| Crystal | Space group | System | Theory | Remark | Result | measured |
|---|---|---|---|---|---|---|
| MgCdGe2Bi3As | P1 | - | r2SCAN meta-GGA | doubtful: it includes the strain energy of another functional's geometry | energy of mixing ΔE_mix (reference states: MgCdGe2As4 and MgCdGe2Bi4, both in space group I-4) 13.88 meV atom⁻¹ | - |
| TaRuBi | F-43m, No. 216 | - | TASK | - | hole eff. mass (directional harmonic avg.) 0.546 m0 | - |
| ordered Rb0.5K0.5Sr0.75Ca0.25P | Fmm2, No. 42 | - | DD-r2SCANH | - | computed Eg^dir 2.554 eV | - |
| Cr2Mn | Cmcm, No. 63 | (010) in-plane biaxial strain of +1.6% | WC | - | density of states N(E) averaged over approximately EF ± 0.2 eV 1.257 states/eV per atom | - |
| Ag2GeSTe2 | P3m1, No. 156 | - | r2SCAN meta-GGA | - | computed band gap 0.00 eV | - |
| ordered AlAs0.8Sb0.2 | Imm2, No. 44 | - | PBEsol+D3(BJ) | doubtful: it includes the strain energy of another functional's geometry | enthalpy of formation -0.28 eV/atom | - |
| Li5Pt | P4/mmm, No. 123 | - | PET-OMAD-S (machine-learned potential) | - | V/N 16.1 Å^3/atom | - |
| CuInSe2 | P3m1, No. 156 | - | DFT (PBEsol) | - | minimum optical phonon frequency ω_min at the Γ point (imaginary modes negative) 31.72 cm^-1; average κL at 300 K 4.761 W/(m K); lattice thermal conductivity perpendicular to the c axis at 300 K 5.486 W/(m K); average κL at 300 K (isotopically pure) 4.795 W/(m K) | CuInSe2 (I-42d): thermal conductivity = 0.086 W/(cm K) (273 K); CuInSe2 (chalcopyrite, I-42d): thermal conductivity = 0.09 W/(cm K) |